compound & space group & theory & elastic stiffness constant C44 [GPa] & elastic stiffness constant C55 [GPa] & elastic stiffness constant C66 [GPa] \\
\hline
orthorhombic CePtSn & Pnma & r2SCAN & 44.2 & 37.5 & 38.6 \\